Formula & Space group & Case & Functional & Remark & Result \\
\hline
indium monophosphide & No. 216 & Ni on In's site at the In core of the 90° Shockley partial, Burgers vector 1/6⟨112⟩, line along ⟨110⟩, glide plane (111), core structure: glide set, with the double-period reconstruction, one defect per 16.7 Å of line & r2SCAN & this method missed its lab check in Si; includes the potential of a charged line, which depends on the cell & Eb to the dislocation, attraction positive, EF − E_VBM = 64% of Eg, q = +2 at the core and -1 in the bulk 0.62 eV \\
carborundum & No. 216 & Ta on Si's site at the Si core of the Lomer edge dislocation, Burgers vector 1/2⟨110⟩, line along ⟨110⟩, glide plane (001), core structure: 5/7 ring, one defect per 12.3 Å of line & HSE06 on r²SCAN geometries & the same calculation in r2SCAN missed its lab check in Si; the crystal between the cell's cores is strongly sheared & defect–dislocation interaction energy, attraction counted as positive, Fermi energy 0.34 eV above the valence band edge 1.47 eV; defect–dislocation interaction energy, attraction counted as positive, Fermi energy 2.18 eV above the valence band edge 1.47 eV \\
elemental silicon & No. 227 & interstitial Ca at the 90° Shockley partial, Burgers vector 1/6⟨112⟩, line along ⟨110⟩, glide plane (111), core structure: glide set, with the single-period reconstruction, one defect per 15.4 Å of line & r2SCAN & this method missed its lab check; the clean core has a lower form, which was corrected for & defect–dislocation interaction energy, attraction counted as positive, Fermi energy 0.08 eV above the valence band edge 2.10 eV; defect–dislocation interaction energy, attraction counted as positive, Fermi energy 0.59 eV above the valence band edge 2.19 eV \\
AlN & P63mc & Ge on Al's site at the perfect basal screw dislocation, Burgers vector 1/3⟨11-20⟩, line along ⟨11-20⟩, core structure: shuffle set, in the middle of a six-membered ring, one defect per 12.4 Å of line & r2SCAN & this method missed its lab check in Si & defect–dislocation interaction energy, attraction counted as positive, Fermi energy 0.28 eV above the valence band edge 0.13 eV; defect–dislocation interaction energy, attraction counted as positive, Fermi energy 4.6 eV above the valence band edge 2.18 eV \\